Computed values

crystal & symmetry & case & method & result \\
\hline
Pd6Fe2V & C2/m, monoclinic & - & r2SCAN with spin–orbit coupling & orbital moments (spins along b, V) 0.014 μB; orbital moments (spins along b, Fe) 0.058 μB; orbital moments (spins along [0.61 0 1], V) -0.004 μB; orbital moments (spins along [0.61 0 1], Fe) 0.058 μB \\
Y2SrBa3Sb2O12 & R3, rhombohedral & holes in the valence band & HSE06 with spin–orbit coupling & highest power factor over relaxation time (600 K) 43 ×10¹⁰ W/(m K² s); highest power factor over relaxation time (900 K) 49 ×10¹⁰ W/(m K² s) \\